DFT results

Task: estimate the DFT-PBE result for Hf5NbC3N3 (P3m1) (cell parameters taken from Ti5NbC3N3).
Answer: density of states within about 0.4 eV of the Fermi level 0.219 states/eV per atom

Q: What does optB88-vdW give for Sn3GeSe4 (Pm) (under biaxial strain of +1% in the (001) plane)?
A: The calculated band gap is 0.8 eV.

Q: What does MACE-MPA-0 (machine-learned potential) give for NiPb3P4 (I-42m)?
A: The bulk modulus is 51 GPa.

Task: estimate the DFT-PBEsol result for PdAuCu2Sn2 (Cmmm) (remark: doubtful: it includes the strain energy of another functional's geometry).
Answer: energy relative to the I4mm order 2.493 meV/atom

Task: estimate the DFT-PBE result for Al2TeO6 (P-421m).
Answer: volume 10 Å³ per atom

Q: What does DFT-PBEsol give for pyrolusite (manganese dioxide) (+2.25% uniaxial deformation along [110])?
A: The mean transverse strain is -0.343 %.

Q: What does non-SCC DFTB (tight binding) give for high quartz (silicon dioxide) ((0001)-plane biaxial strain: -2.4%, cell clamped out of plane)?
A: The energy relative to the unstrained cell is 14.34 meV/atom and the mean in-plane stress, positive in tension is -7.593 GPa.

Task: estimate the DFT-PBEsol result for Zr4VC5 (R-3m) (under biaxial strain of +1.5% in the (0001) plane).
Answer: strain normal to the (0001) plane -0.922 %

Task: estimate the DFT (LDA) result for BaSiSO6 (F-43m).
Answer: lowest optical phonon at the zone centre (negative if imaginary) -349.1 cm⁻¹

Q: What does DFT-PBE give for TiPt3Si4 (Pm) (under biaxial strain of -1.5% in the (001) plane) (remark: doubtful: the average over energy may be far from the value at the Fermi level itself, and can even change the other way)?
A: The density of states within about 0.2 eV of the Fermi level is 0.569 states/eV per atom.

Q: What does DFT-HSE06 give for Mg2Ge2N3Cl3 (R3)?
A: The calculated smallest direct gap is 3.114 eV.

Q: What does DFT-PBEsol give for defect chalcopyrite zinc indium telluride (at 3 GPa)?
A: The volume is 30 Å³ per atom.

Q: What does DFT (LDA) give for Bi3N5 (Imm2)?
A: The volume is 15 Å³ per atom.

Experimentally, WO3 (P21/c) at ambient pressure has a smallest direct gap of 3.5 eV (direct optical gap, photoelectrochemical).
Task: estimate the DFT-PBEsol result for tetragonal tungsten(VI) oxide (P4/ncc) (at 2 GPa).
Answer: calculated smallest direct gap 1.149 eV

Q: What does optB88-vdW give for ZrVC2 (R-3m)?
A: The density of states within about 0.2 eV of the Fermi level is 0.467 states/eV per atom and the mean Fermi velocity is 3.829 10⁵ m/s.

Q: What does DFT-PBEsol give for SiGe (Ama2) (+2% uniaxial deformation along [010])?
A: The lattice constant a is 3.911 Å, the lattice constant b is 11.33 Å, the lattice constant c is 7.817 Å, the density is 3.864 g/cm³, the mean distance to the nearest neighbour is 2.389 Å and the shortest distance from Si to its first shell of neighbours is 2.374 Å.